AM05 predicts that a neutral Ti interstitial (Ti_{i}) in TiNbC (R3m) (24 atoms per supercell) has a D(E) averaged from about 0.4 eV below to about 0.4 eV above EF of 0.635 states/eV per atom.
In experiments on Ag2Se (orthorhombic, P212121), the band gap is 0.15 eV. HSE06 gives silver selenide (Ag2Se) (Pnma) a calculated smallest direct gap of 0.412 eV.
PET-OMAD-S (machine-learned potential) gives TiNbSi4 (F222) (remark: without LO-TO splitting) a highest-frequency Γ mode without LO–TO splitting of 410 1/cm.
PBEsol+DMFT predicts that a (1 0 0) slab of VWRu (P4/nmm) (6.1 Å thick film) has a largest screened d-shell local moment in the paramagnetic phase of 0.334 μB, a largest instantaneous d-shell magnetic moment of 1.900 μB and a m*/m_band of 1.174.
PBEsol predicts that Cu substituting for Al in Ni3ZnAl2 (P4/mmm) (1 in 8) has a D(E) averaged from about 0.4 eV below to about 0.4 eV above EF of 0.520 states/eV per atom.
r2SCAN predicts that a Ga dopant on a Si site (GaSi) (site 2 of 5) in ordered Ge0.125Si0.875 (Pmm2) (1 of 28 replaced) has a lattice constant a of 6.399 Å, a b lattice parameter of 7.672 Å, a c lattice constant of 6.685 Å, an average distance from the dopant site to its 4 nearest neighbors of 2.389 Å and a volume change per atom of 0.340 %.
r²SCAN+rVV10 gives Sn2Te3 (R-3m) a D(E) averaged from about 0.4 eV below to about 0.4 eV above EF of 0.473 states/eV per atom.
rVV10 gives an Ir dopant on a Hf site (IrHf) in tetragonal perovskite strontium hafnate (1 of 8 replaced) a net spin magnetisation per cell of 1.002 μB and a highest spin magnetic moment among all atomic sites of 0.617 μB.
In experiments on undoped AgInO2 (R-3m), the band gap is 2.0 eV. HSE12s gives Te substituting for Ag in delafossite AgInO2 (R-3m) (14.3% Te) (remark: doubtful: the run may have ended in a false, metastable or unconverged electronic or spin state) a calculated widest DOS gap near the Fermi level EF of 0.570 eV and a calculated energy separation between the highest filled and lowest empty states of 0.000 eV.
PBEsol+DMFT gives IrCo (R-3m) a largest screened d-shell local moment in the paramagnetic phase of 0.733 μB, a largest instantaneous d-shell magnetic moment of 1.620 μB and a m*/m_band of 1.883.
PET-OMAD-S (machine-learned potential) predicts that an Al dopant on a Ga site (AlGa) in RhPtGa4 (P4/mmm) (1 of 16 replaced) has a ΔE_sub of -0.40 eV.
PBEsol gives a (11-20) slab of RuNiCu2 (R3m) (3.9 Å thick film) a work function φ of 4.54 eV.
PBEsol predicts that a (100) film of NbIr2Cu (about 8 Å thick ({110} on the underlying tetragonal axes)) has a D(E) averaged from about 0.2 eV below to about 0.2 eV above EF of 0.880 states/eV per atom.
r2SCAN predicts that a (0 0 1) slab of GaMoO4F (P4/nmm) (8.0 Å thick film) has an ionization potential of 8.33 eV.
PBEsol predicts that the (010) surface of Cd2OS (Cm) (5.8 Å film) has an ionization potential of 5.76 eV.
PET-OMat-S (machine-learned potential) predicts that a Ni dopant on a Zn site (NiZn) in Zn2AlTe4 (P-42m) (1 of 8 replaced) has a ΔE_sub of 0.99 eV.
MS-PBEl gives the (10-10) surface of Mg2IrAl3 (P63/mmc) (4.5 Å film) a work function φ of 3.78 eV.
HSE06 predicts that a (0 0 1) slab of Na3Ca2BiO6 (Fddd) (14.9 Å thick film) has a calculated smallest direct gap of 3.139 eV.
PBEsol gives CoAg3Ti3Al (C222) a net magnetization of 0.22 Bohr magnetons per atom.
r²SCAN+SOC gives a Ru dopant on a Pd site (RuPd) (next to 6 Ge, 2 Ni and 2 Pt) in PtPd2Ni5Ge8 (Pm) (1 of 4 replaced) a D(E) averaged from about 0.4 eV below to about 0.4 eV above EF of 0.300 states/eV per atom.
PBEsol gives a Mg dopant on an Ag site (MgAg) in Au6AgSn5 (Pm) (1 of 4 replaced) a ΔE_sub of -1.24 eV.
r²SCAN+SOC gives a (1 1 0) slab of CsCl-type ScPt (9.2 Å thick film) a D(E) averaged from about 0.2 eV below to about 0.2 eV above EF of 0.419 states/eV per atom.
PBEsol gives the (100) surface of CdSn4Se5 (I4/m) (9.3 Å film) an ionization potential of 4.33 eV.
PET-OMat-S+D3(BJ) (machine-learned potential) predicts that In3Ga3STe5 (Cm) has a formation enthalpy of -0.34 eV/atom.
r2SCAN predicts that Sc6Zn5Si (Cmmm) has a lattice constant a of 4.689 Å, a b lattice parameter of 14.12 Å and a c lattice constant of 6.614 Å.
r2SCAN predicts that a (11-20) slab of Ga3N2P (P3m1) (6.8 Å thick film) has a calculated smallest direct gap of 1.255 eV.
r²SCAN+D3(BJ) predicts that HfZr2S3Se3 (Cm) has a directional harmonic mean hole mass ⟨1/mh*⟩⁻¹ of 0.304 m_e and a formation energy referenced to the Cm phases of HfSSe and ZrSSe of -0.116 meV/atom.
rVV10 predicts that Hf2SnS6 (P-31m) (remark: doubtful: the gap is so narrow that the bands may be inverted) has a directional harmonic mean hole mass ⟨1/mh*⟩⁻¹ of 0.674 m_e.
WC predicts that BaLa2O2 (I4/mmm) (remark: doubtful: it relaxed to a cell whose proportions differ from the given one's by over 8%) has a D(E) averaged from about 0.2 eV below to about 0.2 eV above EF of 1.236 states/eV per atom.
PBEsol gives a (1 1 0) slab of W3Cr (Fm-3m) (6.5 Å thick film) (remark: doubtful) a D(E) averaged from about 0.2 eV below to about 0.2 eV above EF of 0.974 states/eV per atom.
HSE06+D3(BJ) predicts that a sheet of ordered WS1.5Te0.5 (C2/m) (1L nanosheet) (remark: doubtful) has a directional harmonic mean hole mass ⟨1/mh*⟩⁻¹ of 0.435 m_e.
HSE06 gives CaGe4O9 (C2) an avg. distance from Ge to its 4 NNs of 1.783 Å.